r²SCAN+rVV10 gives the reaction Si2H6(g) + H* → Si2H5* + H2(g) (exchange with a surface group; the molecule's Si atom gives one of its own H atoms to the leaving group, and takes the surface's) at a surface Si atom on Si(111):H (in-plane supercell area of 1.15 nm²) a Si-Si distance at the transition state (a bond that the reaction forms) of 4.36 Å, a saddle-point distance R(Si···H) of the bond formed in the reaction of 3.16 Å, a H-H distance at the transition state (a bond that the reaction forms) of 1.06 Å, a Si-H distance at the transition state (a bond that the reaction breaks, shortest of 3) of 1.49 Å, a Si-H distance at the transition state (a bond that the reaction breaks, longest of 3) of 1.65 Å and a lower limit on ν_i of the TS imaginary mode of 738 cm-1.